According to transition-state theory on optB88-vdW//r2SCAN+rVV10 (no better than guessing on published processes), the initial uptake of (cyclopentadienyl)tris(dimethylamido)hafnium after the inhibitor trimethoxy(phenyl)silane (100 Pa; a full layer wherever it stays) on clean W(110) vs. amorphous SiO2 with 4.1 OH/nm² (precursor at 10 Pa) (remark: r2SCAN+rVV10 missed its lab check on sticking probabilities; first steps on ideal surfaces, not a film's selectivity; one patch of a glass that a learned potential made; the limits are for a further step that takes 1 s or no time; the slab has a lower form; this approach missed its lab check on selectivity; uptake on W(110) is rough) has a lower limit of log10 r_uptake(W(110)) − log10 r_uptake(SiO2) at 150 °C of -5.4 and an upper limit of log10(R_W(110)/R_SiO2) for uptake at 150 °C of 0.0.